DFT results

When a complex of a vacant O site and C incorporated on the O sublattice (Va_{O}–C_{O}) in alpha-alumina [R-3c, #167] (μ_tot(q = -1) = 1 μB, μ_tot(q = -2) = 0 μB, q = -1 in a metastable atomic configuration) is calculated with HSE06, the transition level above valence band (-1/-2) is 4.83 eV and the transition level below conduction band (-1/-2) is 3.28 eV.